{"formula": "YCoNiGa2", "sg": "I-4m2", "xc": "r2SCAN", "total magnetic moment per atom [μ_B/atom]": 0.00}
{"formula": "AgUCl6", "sg": "C2/m", "xc": "r2SCAN+rVV10", "DOS-weighted average of E − E_VBM over occupied Cl 3p states [eV]": -2.66}